DFT results

## Co7Pt (space group Fmm2, #42)
DFT (LDA) results
magnetic moment per atom: 1.43 μB/atom

## Co7Ni2Cu (space group P3m1, #156)
mBEEF results
magnetic moment per atom: 1.38 μB/atom

## cubic CaVO3 (space group Pm-3m, #221), keeping the SrVO3 lattice
DFT-PBEsol results
remark: doubtful: the k-mesh, or the interpolation on it, may be too coarse
magnetic moment per atom: 0.06 μB/atom

## Hf2VSe4Te2 (space group Cm)
HSE06+D3(BJ) results
magnetic moment per atom: 0.17 μB/atom